When Bi substituting for Te in CaYCuSTe2 (Cmcm) (1 in 12) is calculated with HSE06 (remark: doubtful), the calculated largest energy gap near the Fermi level is 0.393 eV, the total magnetization of the cell is 0.250 Bohr magnetons and the largest single-site spin moment (m_max) is 0.056 Bohr magnetons.
We ran HSE06 on germanium substituting for silicon in barium orthosilicate (P21/m) (1 in 8) and found that its calculated largest energy gap near the Fermi level is 5.905 eV and its calculated energy gap between occupied and unoccupied states is 5.905 eV.
We ran HSE06 on W3MoSeTe7 (P3m1) and found that its calculated largest energy gap near the Fermi level is 1.021 eV and its calculated energy gap between occupied and unoccupied states is 1.021 eV.
We ran LDA on Br substituting for Se (3-fold site) in AgSe3I (Pmna) (1 in 24) (remark: doubtful) and found that its calculated largest energy gap near the Fermi level is 0.372 eV.